Computed values

formula, space group, case, method, remark, result, observed
In3N, "Pm-3m, cubic", -, HSE06, -, mean atomic volume 26.5 Å³ per atom, -
TmV17B36, "P6/mmm, hexagonal", -, r2SCAN, -, energy relative to competing phases 33 meV atom⁻¹; density of states at the Fermi level 0.42 per eV per atom, -
Os3Ir2B, P-6m2, -, r2SCAN, -, magnetization M 0.00 μ_B/atom, -
BaTi6Ta3C6O6, "C2/m, monoclinic", -, r2SCAN, -, mean atomic volume 12.5 Å³ per atom, -
LuAg4Sc3S8, "R3m, rhombohedral", (01-15) facet, r2SCAN, -, E_surf 0.56 J/m^2, -
La2In5Te2, "I4/mmm, tetragonal", -, r²SCAN+rVV10, -, density ρ 6.85 g/cc; energy relative to competing phases 31 meV atom⁻¹; cohesive energy 3.80 eV/atom; density of states at the Fermi level 0.33 per eV per atom, -
K2Sn2O3, "P42/nnm, tetragonal", -, "the study of doping limits (r²SCAN+rVV10, against HSE06's band edges)", -, n-type doping limit below the conduction band minimum -0.05 eV, -
TlCa4GdTh3Br23, Pm, -, r²SCAN+rVV10, -, density ρ 5.42 g/cc; energy relative to competing phases 86 meV atom⁻¹; cohesive energy 4.09 eV/atom, -
CsRbHf4Zr4N10, "P2/m, monoclinic", -, r2SCAN, -, magnetization M 0.00 μ_B/atom, -
Ni2Ir, Cmcm, -, r2SCAN, -, heat of formation 0.03 eV/atom, -
CaYbS2, "R-3m, rhombohedral", -, r2SCAN, -, heat of formation -2.45 eV/atom, -
Cu3Hf2Ta2O12, "Pn-3, cubic", -, r²SCAN+U, -, bulk modulus B 227 GPa, -
KHf4Nb2N9, "C2/m, monoclinic", (001) facet, r2SCAN, may be polar, E_surf 0.72 J/m^2, -
zinc-blende GaP, F-43m, -, r2SCAN, -, heat of formation -0.52 eV/atom, formation enthalpy -103.8 kJ/mol (from red phosphorus)
titanium trisulfide, "P21/m, monoclinic", -, "the RPA on parting layers (on PBEsol's orbitals, with r²SCAN+D3's spacing and relaxation)", -, exfoliation energy per unit area at the RPA level 19.8 meV Å⁻², -
LiCa2ZnN, "P4/mmm, tetragonal", -, r2SCAN, -, magnetization M 0.00 μ_B/atom, -
Sm2BiSb, "P63mc, hexagonal", spin-paired calculation, r2SCAN, -, heat of formation -1.24 eV/atom, -
calcium iridate, "P21/c, monoclinic", -, r2SCAN, -, heat of formation -1.77 eV/atom, -
CsScTe2, "R-3m, rhombohedral", -, HSE06, -, heat of formation -1.43 eV/atom, -
SrRu2Al2B, "P4/mmm, tetragonal", -, r2SCAN, -, density ρ 5.76 g/cc; energy relative to competing phases 58 meV atom⁻¹; cohesive energy 5.15 eV/atom; density of states at the Fermi level 0.37 per eV per atom, -
TaNb, P42/mmc, (102) surface, r2SCAN, -, E_surf 2.38 J/m^2, -
SrLaN3, "Cmcm, orthorhombic", -, r2SCAN, -, computed direct band gap 0.56 eV, -
NaSr4Ni6Zn2Si, "P-3m1, trigonal", -, r²SCAN+rVV10, -, magnetization M 0.00 μ_B/atom, -
gallium arsenate, "Cmcm, orthorhombic", -, G0W0@r²SCAN (with r²SCAN's spin-orbit coupling added), -, computed minimum direct band gap (G0W0+SOC) 5.09 eV; lowest direct bandgap relative to the fundamental bandgap (one-shot GW with spin-orbit interaction) 0.13 eV, -